Calculated properties

Q: What does B3LYP-D4/C-PCM with no outer waters give for aqueous [Cu(OH)(H2O)] (linear, singlet)?
A: The O-H bond length of the most positive H is 0.973 Å, the zero-point energy is 96.3 kJ/mol and the coordination number of Cu is 2.

Task: estimate the B3LYP-D4/C-PCM with no outer waters result for aqueous [Ni(NH3)2(OH)(H2O)3]⁺ (octahedral, triplet).
Answer: O-H bond length of the most positive H 0.971 Å, zero-point energy 424.6 kJ/mol and coordination number of Ni 6

Task: estimate the B3LYP-D4/C-PCM with no outer waters result for [Ni(C₅H₁₀NO₂S)(H₂O)₃]+ in aqueous media (octahedral, triplet, ligand bound by 1 amine N, 1 carboxyl O and 1 thioether S; ligand, in any protonation state: L-methioninate).
Answer: O-H bond length of the most positive H 0.971 Å, zero-point energy 608.2 kJ/mol and coordination number of Ni 6

Task: estimate the B3LYP-D4/C-PCM with no outer waters result for aqueous [Au(NH3)(H2O)]⁺ (linear, singlet).
Answer: O-H bond length of the most positive H 0.974 Å, zero-point energy 168.4 kJ/mol and coordination number of Au 2

Q: What does B3LYP-D4/C-PCM with no outer waters give for aqueous [As(C6H4O2)(OH)] (trigonal pyramidal, singlet, ligand bound by 2 phenolic O; ligand, in any protonation state: catecholate)?
A: The O-H bond length of the most positive H is 0.973 Å, the zero-point energy is 264.4 kJ/mol and the coordination number of As is 3.

Q: What does B3LYP-D4/C-PCM with no outer waters give for aqueous-phase [CdCl₂(OH)(H₂O)₂]− (singlet trigonal-bipyramidal complex)?
A: The O-H bond length of the most positive H is 0.971 Å, the zero-point energy is 156.2 kJ/mol and the coordination number of Cd is 5.

Q: What does B3LYP-D4/C-PCM with no outer waters give for [Mo(NH₂OH)(H₂O)₅]³⁺(aq) (octahedral, quartet, ligand bound by 1 O on N, protonated at amine N; ligand, in any protonation state: hydroxylamine)?
A: The O-H bond length of the most positive H is 0.974 Å, the zero-point energy is 440.9 kJ/mol and the coordination number of Mo is 6.

Q: What does B3LYP-D4/C-PCM with no outer waters give for [ZrF(OH)₂(H₂O)₄]+ in aqueous media (pentagonal dipyramidal, spin singlet)?
A: The O-H bond length of the most positive H is 0.971 Å, the zero-point energy is 326.3 kJ/mol and the coordination number of Zr is 7.

Task: estimate the B3LYP-D4/C-PCM with no outer waters result for aqueous [Zn(C3H4N2)(OH)(H2O)3]⁺ (trigonal bipyramidal, singlet, ligand bound by 1 ring N, protonated at ring N; ligand, in any protonation state: pyrazole).
Answer: O-H bond length of the most positive H 0.972 Å, zero-point energy 414.9 kJ/mol and coordination number of Zn 5

Q: What does B3LYP-D4/C-PCM with no outer waters give for aqueous [Al(C3H3O4)(H2O)4]²⁺ (octahedral, singlet, ligand bound by 2 carboxyl O, protonated at carboxyl O; ligand, in any protonation state: malonate)?
A: The O-H bond length of the most positive H is 0.973 Å, the zero-point energy is 445.3 kJ/mol and the coordination number of Al is 6.

Q: What does B3LYP-D4/C-PCM with no outer waters give for aqueous-phase [Ti(HPO₄)(OH)₃(H₂O)₂]− (distorted octahedral, singlet, ligand bound by 1 phosphoryl O, protonated at phosphoryl O; ligand, in any protonation state: phosphate)?
A: The O-H bond length of the most positive H is 0.972 Å, the zero-point energy is 303.9 kJ/mol and the coordination number of Ti is 6.

Task: estimate the B3LYP-D4/C-PCM with no outer waters result for aqueous C6H6O (singlet; ligand, in any protonation state: phenolate).
Answer: O-H bond length of the most positive H 0.970 Å and zero-point energy 273.9 kJ/mol

Task: estimate the B3LYP-D4/C-PCM with no outer waters result for aqueous [Bi(HO2)2(H2O)4]⁺ (roughly octahedral, singlet, ligand bound by 2 O, protonated at O ×2; ligand, in any protonation state: peroxide).
Answer: O-H bond length of the most positive H 0.973 Å, zero-point energy 341.2 kJ/mol and coordination number of Bi 6

Task: estimate the B3LYP-D4/C-PCM with no outer waters result for the dication [Sn(C₂H₈NO)(OH)(H₂O)₃]²⁺ in water (roughly square pyramidal, singlet, ligand bound by 1 alcohol OH, protonated at amine N and coordinated alcohol O; ligand, in any protonation state: ethanolamine).
Answer: O-H bond length of the most positive H 0.972 Å, zero-point energy 519.2 kJ/mol and coordination number of Sn 5

Task: estimate the B3LYP-D4/C-PCM with no outer waters result for aqueous [Ru(C6H4O2)2(H2O)2]⁻ (octahedral, doublet, ligand bound by 4 phenolic O; ligand, in any protonation state: catecholate).
Answer: O-H bond length of the most positive H 0.972 Å, zero-point energy 587.7 kJ/mol and coordination number of Ru 6

Task: estimate the B3LYP-D4/C-PCM with no outer waters result for [Pd(C₃H₄N₂)(OH)(H₂O)₂]+ in aqueous media (square planar, singlet, ligand bound by 1 ring N, protonated at ring N; ligand, in any protonation state: pyrazole).
Answer: O-H bond length of the most positive H 0.974 Å, zero-point energy 360.7 kJ/mol and coordination number of Pd 4